Computed values

SevenNet-l3i5 (machine-learned potential) run on Ni₄BP [P4/mmm, #123] finished: shear modulus (Hill average) = 61.07 GPa, Young's modulus (Hill average) = 165.6 GPa, elastic constant C11 = 275.9 GPa, elastic constant C12 = 159.9 GPa, elastic constant C13 = 140.5 GPa, elastic constant C33 = 285.9 GPa
HSE06 run on Sr2CuInO3S [P4/nmm], +1.6% biaxial strain in the (001) plane, other dimensions held finished: mean distance to the nearest neighbour = 2.281 Å, shortest distance from In to its first shell of neighbours = 2.084 Å, longest distance from In to its first shell of neighbours = 2.109 Å